Simulation summary

HSE06 gives the Li_{i}–Mg_{Si} complex in α-quartz silica (total magnetization (μB): 2 for q = +1, 1 for q = 0) (remark: the spin is unsure; the carrier changes its orbital on the way; from an extrapolated curve; such barriers missed their lab check, and real ones can be far lower) a classical capture barrier from the configuration-coordinate curves (hole capture at charge 0) of 0.00 eV.
r2SCAN gives the Cd_{Ga}–Cd_{Ga} complex in gallium nitride (GaN) (total magnetization (μB): 3 for q = +1, 2 for q = 0) (remark: the spin is unsure; one charge would lose its carrier to a band; such barriers missed their lab check, and real ones can be far lower) a classical capture barrier from the configuration-coordinate curves (hole capture at charge 0) of 0.17 eV and a Marcus capture barrier (hole capture at charge 0) of 0.17 eV.
HSE06 predicts that the C_{i}–Mg_{Si} complex in 4H-silicon carbide (Si_k site, net magnetic moment 0 μB when the charge is 0 and 1 μB when it is -1) (remark: such barriers missed their lab check, and real ones can be far lower) has a classical capture barrier from the configuration-coordinate curves (hole capture at charge -1) of 1.68 eV and a Marcus capture barrier (hole capture at charge -1) of 0.45 eV.
r2SCAN predicts that the N_{i}–Ti_{Hf} complex in baddeleyite-type hafnium oxide (total magnetic moment 1 μB for q = -2 and 0 μB for q = -3, metastable configuration at q = -2) (remark: one charge is never the lowest (negative U); the same atoms are lower as another defect; the host also self-traps holes; from an extrapolated curve; such barriers missed their lab check, and real ones can be far lower) has a classical capture barrier from the configuration-coordinate curves (hole capture at charge -3) of 0.08 eV.
HISS predicts that the point defect Ni_{Zr} in monoclinic zirconia (total magnetization (μB): 1 for q = -1, 2 for q = -2) (remark: the host also self-traps holes; such barriers missed their lab check, and real ones can be far lower) has a classical capture barrier from the configuration-coordinate curves (hole capture at charge -2) of 0.08 eV and a Marcus capture barrier (hole capture at charge -2) of 0.02 eV.
DD-r2SCAN gives the point defect Mo_{i} in alpha-alumina (total magnetization (μB): 1 for q = +1, 0 for q = 0) (remark: such barriers missed their lab check, and real ones can be far lower) a classical capture barrier from the configuration-coordinate curves (electron capture at charge +1) of 0.68 eV and a Marcus capture barrier (electron capture at charge +1) of 0.65 eV.
HSE06 predicts that the point defect C_{O} in bixbyite indium oxide (total magnetic moment 1 μB for q = +5 and 0 μB for q = +4, metastable configuration at q = +4) (remark: it has rearranged away from the named sites; one charge is never the lowest (negative U); the same atoms are lower as another defect; an unsure charge correction; from an extrapolated curve; such barriers missed their lab check, and real ones can be far lower) has a classical capture barrier from the configuration-coordinate curves (electron capture at charge +5) of 0.10 eV and a Marcus capture barrier (electron capture at charge +5) of 0.08 eV.
DD-r2SCAN gives Ta on Ga's site in zinc-blende GaAs (space group F-43m) (net spin 1 μB at charge +1 and 2 μB at charge 0) (remark: from an extrapolated curve; such barriers missed their lab check, and real ones can be far lower) a classical capture barrier from the configuration-coordinate curves (hole capture at charge 0) of 0.51 eV.